Simulation summary

scalar-relativistic ωB97M-V gives an isolated neutral Mn–Ta atom pair (lowest unrestricted SCF solution located) (remark: unlike r2SCAN's) a net number of unpaired electrons at 0.4 Å of 2, a net number of unpaired electrons at 0.7 Å of 0.00 and a net number of unpaired electrons at 2 Å of 2.

HSE06 on r2SCAN+rVV10 geometries predicts that rocksalt-structured Al<sub>0.67</sub>Sc<sub>0.33</sub>N with 4.17% of its cation sites taken by Ca and 4.17% by Si (relaxed lattice parameters and positions (zero stress), one Al<sub>28</sub>Sc<sub>16</sub>Si<sub>2</sub>Ca<sub>2</sub>N<sub>48</sub> SQS, no configurational averaging) (remark: this method missed its lab check) has a calculated E<sub>gap</sub> (counting any defect levels) of 2.3 eV.

transition-state theory on rev-vdW-DF2//r2SCAN+rVV10 predicts that the reaction O-H* + SiMe3(NMe2) → O-SiMe3* + HNMe2 (SiMe3(NMe2) = (dimethylamino)trimethylsilane) on amorphous InGaZnO<sub>4</sub> with 6.9 OH/nm² (surface cell area 1.16 nm², p = 10 Pa) (remark: not checked against measurements; one patch of a glass that a learned potential made; the slab has a lower form) has an E<sub>a</sub>,des of the gaseous product at 250 °C (Arrhenius) of 0.38 eV and a log10[k<sub>des</sub>(product) (s⁻¹)] at 250 °C of 12.2.

ωB97M-V//ωB97X-D3(BJ) gives gaseous MnMe(CO) (name: carbonyl(methyl)manganese) (remark: a structure keeps a stray imaginary mode) a cation relaxation energy (E<sub>relaxed</sub> − E<sub>neutral</sub> geometry) of -0.62 eV.

optB88-vdW//rev-vdW-DF2 gives the reaction TiCpCl* → Ti(Cp)* + Cl* on Al-terminated γ-TiAl(110) (remark: the same calculation in rev-vdW-DF2 missed its lab check) a barrier height from the adsorbed reactant to the transition state of 0.45 eV.

B2GP-PLYP-D3(BJ)//ωB97X-D3(BJ) gives the gas-phase dissociation ZnMe(StBu) → Zn(StBu) + CH3 (remark: not checked against measurements) a BDE(0 K) of 3.04 eV.

HSE06 on r2SCAN geometries predicts that an O atom (bonded to 1 In and 3 Zn; 2.58 Å from the defect) at an O vacancy holding one H (charge -1; as H on metal; the missing O was bonded to 2 In and 2 Zn; nearest metals Zn at 1.6 Å, In at 1.9 Å, Zn at 2.3 Å, In at 2.8 Å and Zn at 3.5 Å) in In-Ga-Zn oxide (amorphous, 1:1:2 metal atomic ratio) (remark: such values missed their lab check; a learned potential made the glass; metals trap two of the electrons, and in HSE06 such forms are almost never as stable as charge +1; the sign means little, as η is near 1) has a ¹⁷O quadrupole coupling C_Q (eQV_zz/h) of -1.98 MHz.

RPBE predicts that Mo3Ir surface alloy on Mo(110), confined to the top layer (remark: the added element's arrangement is assumed) has a workfunction of 4.4 eV.

HSE06 gives a Na interstitial in α-quartz silica (charge 0, spin 1/2, about C1 symmetry, nucleus: O with 2 Si at 1.60 to 1.71 Å and 1 Na at 2.34 Å, 1.71 Å from the atom with the most spin) (remark: this charge is never the stable one) a ¹⁷O principal hyperfine coupling constant (smallest in magnitude) of -21.2 MHz, an oxygen-17 hyperfine interaction tensor eigenvalue with the middle absolute value of -21.4 MHz, a ¹⁷O A-tensor eigenvalue of largest magnitude of -29.3 MHz and a core-polarization contribution to the ¹⁷O isotropic hyperfine coupling constant of 1.48 MHz.

DLPNO-CCSD(T)/CBS//B3LYP-D4 plus ωB97M-V/SMD solvation with no outer waters gives the reaction [Ga(H<sub>2</sub>O)<sub>6</sub>]³⁺ + CH<sub>3</sub>S⁻ ⇌ [Ga(CH<sub>3</sub>S)(H<sub>2</sub>O)<sub>5</sub>]²⁺ + H<sub>2</sub>O in aqueous solution (ligand, in any protonation state: methanethiolate) (remark: the same calculation in ωB97M-V/SMD missed its lab check; the method's mean absolute error on like measurements is 9.5 log units) a common logarithm of the equilibrium binding constant at 25 °C of 23.4.

r2SCAN with spin–orbit coupling gives cubic Laves phase LaAl<sub>2</sub> [Fd-3m] (remark: not checked against measurements) a Drude plasma frequency squared, (ħω_p,D)² of 14.1 eV².

HISS predicts that regular O atom near the a-Al<sub>2</sub>O<sub>3</sub>/a-InGa<sub>3</sub>Zn<sub>2</sub>O<sub>8</sub> interface (0.7 Å into the amorphous Al2O3 from interface 1, total charge +1, reaction: O-H → H on another O, sought towards the channel's middle) (remark: one path at one site in one model; not checked against measurements) has a reverse activation energy of 1.72 eV.

r2SCAN+rVV10 predicts that rocksalt-structured GaN with 25% of its cation sites taken by Ca and 25% by Ti (relaxed lattice parameters and positions (zero stress), one Ga<sub>24</sub>Ca<sub>12</sub>Ti<sub>12</sub>N<sub>48</sub> SQS, no configurational averaging) (remark: the same calculation in HSE06 missed its lab check) has a calculated E<sub>gap</sub> (counting any defect levels) of 1.9 eV.

r2SCAN-D4//ωB97X-D3(BJ) predicts that gaseous RuO(tmm)(CO)2 (tmm: trimethylenemethane) (remark: the singlet is spin-contaminated, so the true gap may be twice this; a species has a lower, rearranged form) has a singlet energy relative to the triplet of 29.3 kJ mol⁻¹.

rev-vdW-DF2 gives cyclo[CH<sub>2</sub>CH<sub>2</sub>CH<sub>2</sub>CH<sub>2</sub>CH<sub>2</sub>CH]* -> cyclo[CH<sub>2</sub>CH<sub>2</sub>CH<sub>2</sub>CH<sub>2</sub>CHCH]* + H* on Al-terminated RuAl(100) (remark: this method missed its lab check) a barrier height from the adsorbed reactant to the transition state of 1.16 eV.

harmonic transition-state theory on optB88-vdW//rev-vdW-DF2 predicts that the reaction BO* → B* + O* on Ni/Si-terminated NiSi(111) (remark: the same calculation in rev-vdW-DF2 missed its lab check on barriers; the barrier may be too low, as DFT didn't follow the whole path) has a log10 of the forward rate constant in s⁻¹ at 200 °C of -1.0, a log10 of the forward rate constant in s⁻¹ at 300 °C of 1.5, a log10 of the forward rate constant in s⁻¹ at 400 °C of 3.2 and a log₁₀(k_−1/s⁻¹), reverse step, per site with θ = 1 for each reacting adsorbate, T = 300 °C of 1.4.

r2SCAN on HSE06 geometries predicts that a H interstitial neighboring a Ga vacancy in gallium nitride (charge 0, spin 1, about Cs symmetry, nucleus: Ga with 4 N at 1.93 to 1.95 Å, 1.93 Å from the atom with the most spin, mean of 2 alike, the lower in isotropic coupling's size of 2 such) has a nuclear quadrupole coupling constant (NQCC) of gallium-69 of 10.5 MHz and an integrated spin magnetization in the atom's Voronoi volume of -0.007 electrons.

ωB97M-V//ωB97X-D3(BJ) predicts that the gas-phase ion-pair formation e⁻ + nBuOH → nPr⁺ (rearranged) + CH2OH⁻ + e⁻ (parent molecule: 1-butanol) (remark: not checked against measurements) has a thermodynamic threshold energy at 0 K of 10.92 eV.

CCSD(T)-corrected RPA+rSE//r2SCAN+rVV10 predicts that HF on Cl- and NH-terminated β-Si<sub>3</sub>N<sub>4</sub>(0001) (6.0 and 6.0 per nm², respectively) (adsorbed without dissociation, 0.67/nm²) (remark: not checked against measurements; at best metastable, as a reacted form is lower in r2SCAN+rVV10) has an adsorption energy (negative if bound) of -0.14 eV.

PBE0-D3(BJ)//ωB97X-D3(BJ) gives the pre-reactive complex for the protonolysis reaction MoOCl<sub>3</sub> + CH<sub>3</sub>OH → MoO(CH<sub>3</sub>O)Cl<sub>2</sub> + HCl in the gas phase (total electron spin 1/2) (remark: not checked against measurements) an enthalpy at 298 K with respect to the infinitely separated reactants of -94.8 kJ mol⁻¹.

HSE06 gives Ru on the Al site in α-alumina (energetically preferred configuration in each charge state) (remark: the supercell may bias an open shell's anisotropy; not checked against measurements) a lowest eigenvalue of the elastic dipole tensor in charge state 0 (positive for lattice expansion) of 9.8 eV, an intermediate eigenvalue of the elastic dipole tensor in charge state 0 (positive for lattice expansion) of 10.3 eV and an elastic dipole tensor, max. principal value (q = 0, > 0 for expansion) of 10.3 eV.

r2SCAN+rVV10 gives H<sub>2</sub>Se adsorbed on Cl-terminated Si(100)-(2×1) with one Cl per dimer atom (adsorbed without dissociation, 0.85/nm²) a Q<sub>Bader</sub>(adsorbate), net of 0.02 e and a vacuum level shift ΔE<sub>vac</sub> due to adsorption of 0.11 eV.

r2SCAN+rVV10 predicts that single-layer SnTe with the SnS-type structure (uniform polarization reversal at fixed lattice, s is the path length over all atoms) (remark: not checked against measurements) has a ΔE at s = 0.06 Å relative to the starting configuration of 1.8 meV per 4-atom cell, a ΔE at s = 0.12 Å relative to the starting configuration of 5.7 meV per 4-atom cell, a ΔE at s = 0.18 Å relative to the starting configuration of 8.6 meV per 4-atom cell, a ΔE at s = 0.23 Å relative to the starting configuration of 10.4 meV per 4-atom cell and a ΔE at s = 0.29 Å relative to the starting configuration of 10.7 meV per 4-atom cell.

PBEsol ΔSCF on r2SCAN+rVV10 geometries predicts that a C atom (in C5HF6O2; bonded to 3 F and C; one of 2 alike) of reacted hexafluoroacetylacetone (enol) (split into C5HF6O2 (on Hf) and H (on O)) on (-111)-oriented monoclinic HfO<sub>2</sub> after surface hydroxylation (2.3 × 10¹⁴ terminal and 2.3 × 10¹⁴ bridging OH groups/cm²) (surface coverage 0.76 nm⁻²) (remark: not checked against measurements; other products may be lower) has a C 1s core-level shift with respect to the C atom of gaseous hexafluoroacetylacetone that is bonded to 3 F and C and lies 1.32, 1.34, 1.35 and 1.54 Å from its heavy neighbours of -1.25 eV.